At the DFT (PBEsol) level, Al2BN3 (space group P3m1) (at 4 GPa) (remark: doubtful) shows an electron band mass of 0.56 m0.

According to DFT (r2SCAN), InPO<sub>4</sub> (space group P3<sub>1</sub>21, no. 152) has an electron band mass of 0.49 m0.

According to DFT (PBEsol), ordered ScGa<sub>0.5</sub>Al<sub>0.5</sub>O<sub>3</sub> (space group Cm, no. 8) (-0.75% uniaxial strain along [100]) has an electron band mass of 0.57 m0.

According to GFN1-xTB (tight binding), β-Si<sub>3</sub>N<sub>4</sub> (space group P6<sub>3</sub>/m, no. 176) (+2% biaxial strain in the (0001) plane) has an electron band mass of 1.23 m0. In the lab, Si3N4 (amorphous) shows an electron mass of 0.5 m_e (film, approximate value).

According to DFT (r2SCAN), CaSr<sub>2</sub>F<sub>6</sub> (space group Immm, no. 71) (at 5 GPa) has an electron band mass of 0.54 m0.

According to DFT (PBE), AlLuO<sub>3</sub> (space group C2/m, no. 12) (at 4 GPa) has an electron band mass of 0.86 m0.

At the r2SCAN+D3(BJ) level, ordered InTe<sub>0.25</sub>Se<sub>0.25</sub>S<sub>0.5</sub> (space group P3m1, no. 156) shows an electron band mass of 0.14 m0.

According to TPSS, wurtzite BeS has an electron band mass of 0.41 m0.

At the rev-vdW-DF2 level, PbSnBr<sub>4</sub> (space group P2/m, no. 10) shows an electron band mass of 0.38 m0.

At the PBE+D3(BJ) level, In3AlPAs3 (space group R3m) (+1.5% biaxial strain in the (0001) plane) shows an electron band mass of 0.03 m0.

At the DFT (PBE) level, Ti<sub>3</sub>SiO<sub>8</sub> (space group C2/m, no. 12) (-0.8% biaxial strain in the (001) plane) shows an electron band mass of 0.94 m0.

At the DFT (PBE) level, SnHfO<sub>4</sub> (space group Cmmm, no. 65) shows an electron band mass of 0.32 m0.

According to rev-vdW-DF2, AlGa<sub>2</sub>BN<sub>4</sub> (space group Cm, no. 8) has an electron band mass of 0.29 m0.

At the GLLB-SC level, tetragonal perovskite TiBaO<sub>3</sub> (-1% uniaxial strain along [100]) shows an electron band mass of 0.82 m0. Measurements on TiBaO3 (P4mm) find an electron mass of 6.5 m_e (n-type).

At the DFT (r2SCAN) level, B1 NaCl shows an electron band mass of 0.41 m0.

According to DFT-LDA, GaBAl2N4 (space group P3m1) has an electron band mass of 0.42 m0.

At the DFT (PBEsol) level, monoclinic ZrO<sub>2</sub> (-1% uniaxial strain along [001]) shows an electron band mass of 1.36 m0.

According to DFT-LDA, thortveitite-type Cd<sub>2</sub>As<sub>2</sub>O<sub>7</sub> (space group C2/m, no. 12) (+1.5% biaxial strain in the (001) plane) has an electron band mass of 0.25 m0.

According to DFT (PBE), LiGaS2 (space group P21) has an electron band mass of 0.39 m0.

At the rev-vdW-DF2 level, ordered GaTe<sub>0.5</sub>Se<sub>0.5</sub> (space group P6<sub>3</sub>mc, no. 186) shows an electron band mass of 0.09 m0.

At the DFT (PBEsol) level, ordered Sn<sub>0.25</sub>Ge<sub>0.25</sub>Si<sub>0.5</sub>O<sub>2</sub> (space group Immm, no. 71) (+1.5% shear strain between [001] and [100]) shows an electron band mass of 0.31 m0.

At the DFT (PBEsol) level, GeSc<sub>4</sub>Te<sub>7</sub> (space group P-3m1, no. 164) shows an electron band mass of 0.65 m0.

At the DFT (PBEsol) level, PbCdSSe (space group R3m) shows an electron band mass of 0.21 m0.

According to DFT (PBEsol), CdSnZnO3 (space group Pmm2) has an electron band mass of 0.39 m0.